HSE06 gives orthorhombic SrMgPdSnGe (space group C2221, orthorhombic) a density of states within about 0.4 eV of the Fermi energy of 0.331 states/eV per atom, a modulus of rigidity (Hill average) of 28.47 GPa, an E_Hill of 74.03 GPa, a highest phonon frequency at q = 0 for the cell used in the calculation of 284.2 cm^-1, a ν_VRH of 0.300 and an isotropic aggregate VP of 4.111 km s⁻¹.
As measured, unstrained MnPd (CuAuI type, P4/mmm) has an ordered moment of 4.4 μB (for Mn, 298 K, neutron diffraction). r2SCAN predicts that L10 MnPd (space group P4/mmm, tetragonal) (-1.5% uniaxial strain along [110]) has a density of states within about 0.4 eV of the Fermi energy of 0.429 states/eV per atom, a highest phonon frequency at q = 0 for the cell used in the calculation of 213.2 cm^-1, a largest on-site spin moment of 4.267 Bohr magnetons, a total energy per atom referenced to zero strain of 1.762 meV/atom and an axial stress under uniaxial loading (tensile positive) of -2.516 GPa.
optB88-vdW predicts that tetragonal BaHgAsH (space group P4/nmm, tetragonal) has a density of states within about 0.2 eV of the Fermi energy of 0.134 states/eV per atom.
PBEsol gives cubic Y2Ni6B (space group Fm-3m, cubic) a mean atomic volume of 13 Å³/atom.